{"formula": "orthorhombic V6MoAl", "sg": "Amm2", "xc": "r2SCAN", "V 3d partial density of states at the Fermi level per eV per V atom": 1.22, "Mo 4d partial density of states at the Fermi level per eV per Mo atom": 0.51, "Al 3p partial density of states at the Fermi level per eV per Al atom": 0.31}